Sc2PtSn, thin (110)-oriented layer, thickness ≈ 9 Å, indices referred to the ordered cell, Zr substituted for the outermost Sc | DFT-r2SCAN | work function: 3.89 eV
MgNb2S4 (Pnnm) | DFT-HSE06 | theoretical lowest direct bandgap: 1.420 eV